Calculated properties

Calculations on an O vacancy near the Al2O3/In-terminated InP(001) interface (1.1 Å into the amorphous Al2O3 from interface 1, the upper cation-terminated (001) face of InP against Al2O3, total charge +1, reaction: H in the O vacancy → the vacancy + H on a nearby anion) with HSE06 + transition-state theory with a kT/h prefactor (remark: one path at one site in one model; the products have a lower arrangement; the end differs between HSE06 and r2SCAN; not checked against measurements) yield a zero-point-corrected log10 of the reverse reaction rate in s⁻¹ at 125 °C of 9.0 and a zero-point-corrected log10 of the reverse reaction rate in s⁻¹ at 400 °C of 10.8. With HSE06 + transition-state theory with a kT/h prefactor, we obtain for an O vacancy near the interface of Al2O3 on cation-terminated In0.5Ga0.5As(001) (5.8 Å into the amorphous Al2O3 from interface 1, the upper cation-terminated (001) face of In0.5Ga0.5As against Al2O3, total charge 0, reaction: the O vacancy + H2 → 2 H on its cations) (remark: one path at one site in one model; not checked against measurements) a zero-point-corrected log10 of the reverse reaction rate in s⁻¹ at 125 °C of -11.4 and a zero-point-corrected log10 of the reverse reaction rate in s⁻¹ at 400 °C of -1.2. With r2SCAN + transition-state theory with a kT/h prefactor, we obtain for a threefold-coordinated Si with two O and one Si neighbours and an unpaired dangling bond, near the SiO2/Si(110) interface (1.4 Å into the amorphous SiO2 from interface 1, total charge 0, reaction: among the atoms of Si• + H2S, a step that breaks S-H and forms Si-H) (remark: one path at one site in one model; a more direct path may be much lower; the products have a lower arrangement; not checked against measurements) a zero-point-corrected log10 of the reverse reaction rate in s⁻¹ at 125 °C of 9.5 and a zero-point-corrected log10 of the reverse reaction rate in s⁻¹ at 400 °C of 11.1. Calculations on a C dangling bond back-bonded to three Si atoms near the interface of SiO2 on the polar (0001) and (000-1) faces of 4H-SiC (0.8 Å into the 4H-SiC from interface 2, the C face, (000-1), of 4H-SiC against SiO2, total charge 0, reaction: C-H → bare C + H on a nearby anion) with RPBE + transition-state theory with a kT/h prefactor (remark: one path at one site in one model; the products have a lower arrangement; the same calculation in HSE06 missed its lab check) yield a zero-point-corrected log10 of the reverse reaction rate in s⁻¹ at 125 °C of 9.8 and a zero-point-corrected log10 of the reverse reaction rate in s⁻¹ at 400 °C of 11.3. With RPBE + transition-state theory with a kT/h prefactor, we obtain for an O vacancy near the interface of amorphous La2O3 on amorphous SiO2 (1.2 Å into the amorphous SiO2 from interface 1, total charge 0, reaction: Si-Si + H2O → Si-OH + H-Si) (remark: one path at one site in one model; a route with other bond changes is lower; not checked against measurements) a zero-point-corrected log10 of the reverse reaction rate in s⁻¹ at 125 °C of -19.8 and a zero-point-corrected log10 of the reverse reaction rate in s⁻¹ at 400 °C of -6.2. With HISS + transition-state theory with a kT/h prefactor, we obtain for a Si dangling bond (backed by two Si and one Ge, a model of the Pb1 centre) near the interface of SiO2/Si0.5Ge0.5(001) strained to Si (1.0 Å into the Si0.5Ge0.5 from interface 1, total charge -1, reaction: Si-H + H in a bond of the channel → bare Si + H2) (remark: one path at one site in one model; the bonds that change differ from those named; the products have a lower arrangement; the same calculation in HSE06 missed its lab check) a zero-point-corrected log10 of the reverse reaction rate in s⁻¹ at 125 °C of -2.2 and a zero-point-corrected log10 of the reverse reaction rate in s⁻¹ at 400 °C of 4.2. Calculations on an O vacancy near the interface of amorphous HfO2 on amorphous SiO2 (model 2) (1.2 Å into the amorphous SiO2 from interface 1, total charge 0, reaction: Si-Si + HF → Si-F + H-Si) with HISS + transition-state theory with a kT/h prefactor (remark: one path at one site in one model; an end point may not be fully relaxed; may include a change elsewhere in the stack; the products have a lower arrangement; not checked against measurements) yield a zero-point-corrected log10 of the reverse reaction rate in s⁻¹ at 125 °C of -13.4 and a zero-point-corrected log10 of the reverse reaction rate in s⁻¹ at 400 °C of -2.4. Calculations on trivalent Si center back-bonded to two N atoms and one O atom near the Si(001)/Si4O5N2 interface (1.9 Å into the amorphous Si4O5N2 from interface 1, total charge 0, reaction: Si-H + H2S → Si-SH + H2) with HISS + transition-state theory with a kT/h prefactor (remark: one path at one site in one model; an end point may not be fully relaxed; the products have a lower arrangement; not checked against measurements) yield a zero-point-corrected log10 of the reverse reaction rate in s⁻¹ at 125 °C of -15.7 and a zero-point-corrected log10 of the reverse reaction rate in s⁻¹ at 400 °C of -3.8. With HISS + transition-state theory with a kT/h prefactor, we obtain for an As dangling bond (backed by two Ga) near the interface of Al2O3 on As-terminated GaAs(001) (0.7 Å into the GaAs from interface 1, the upper As-terminated (001) face of GaAs against Al2O3, total charge +1, reaction: As-H + H in a bond of the channel → bare As + H2) (remark: one path at one site in one model; the bonds that change differ from those named; more than one step, with one saddle converged; only one step of a longer route, starting from an intermediate; not checked against measurements) a zero-point-corrected log10 of the reverse reaction rate in s⁻¹ at 125 °C of -6.9 and a zero-point-corrected log10 of the reverse reaction rate in s⁻¹ at 400 °C of 1.4. Calculations on the •Ga≡N3 defect near the interface of SiO2 on polar-face Al0.25Ga0.75N (0.6 Å into the Al0.25Ga0.75N from interface 1, the metal face, (0001), of Al0.25Ga0.75N against SiO2, total charge 0, reaction: among the atoms of Ga-H + HF, a step that breaks Ga-H and F-H and forms Al-F and H-H) with r2SCAN + transition-state theory with a kT/h prefactor (remark: one path at one site in one model; a more direct path may be much lower; an end point may not be fully relaxed; not checked against measurements) yield a zero-point-corrected log10 of the reverse reaction rate in s⁻¹ at 125 °C of 5.0 and a zero-point-corrected log10 of the reverse reaction rate in s⁻¹ at 400 °C of 8.4. Calculations on Si dangling-bond defect of the Si_2O≡Si type near the interface of HfSiO4 on Si(001) (0.7 Å into the Si from interface 1, the upper (001) face of Si against HfSiO4, total charge 0, reaction: among the atoms of Si• + HCl, a step that breaks O-Hf and O-H and forms Si-H and Si-Cl) with r2SCAN+rVV10 + transition-state theory with a kT/h prefactor (remark: one path at one site in one model; a more direct path may be much lower; not checked against measurements) yield a zero-point-corrected log10 of the reverse reaction rate in s⁻¹ at 125 °C of -1.9 and a zero-point-corrected log10 of the reverse reaction rate in s⁻¹ at 400 °C of 4.4. Calculations on an O vacancy near the interface of SiO2 on Ge(001) (0.5 Å into the amorphous SiO2 from interface 1, total charge 0, reaction: Si-Ge + H2 → Si-H + H-Ge) with RPBE + transition-state theory with a kT/h prefactor (remark: one path at one site in one model; an end point may not be fully relaxed; may include a change elsewhere in the stack; more than one step, with one saddle converged; not checked against measurements) yield a zero-point-corrected log10 of the reverse reaction rate in s⁻¹ at 125 °C of -4.3 and a zero-point-corrected log10 of the reverse reaction rate in s⁻¹ at 400 °C of 3.0. Calculations on an unsaturated bond on a Si atom bonded to three other Si atoms, close to the interface of HfO2 on Si(001) (0.7 Å into the Si from interface 2, the lower (001) face of Si against HfO2, total charge 0, reaction: Si-H + NH3 → Si-NH2 + H2) with r2SCAN + transition-state theory with a kT/h prefactor (remark: one path at one site in one model; an end point may not be fully relaxed; more than one step, with one saddle converged; the products have a lower arrangement; not checked against measurements) yield a zero-point-corrected log10 of the reverse reaction rate in s⁻¹ at 125 °C of -2.4 and a zero-point-corrected log10 of the reverse reaction rate in s⁻¹ at 400 °C of 4.1. With r2SCAN + transition-state theory with a kT/h prefactor, we obtain for three-N-backbonded Si dangling bond near the interface of SiO2 on Si3N4 (2.0 Å into the amorphous Si3N4 from interface 1, total charge +1, reaction: Si-H → bare Si + H on a nearby anion) (remark: one path at one site in one model; not checked against measurements) a zero-point-corrected log10 of the reverse reaction rate in s⁻¹ at 125 °C of 9.0 and a zero-point-corrected log10 of the reverse reaction rate in s⁻¹ at 400 °C of 10.8.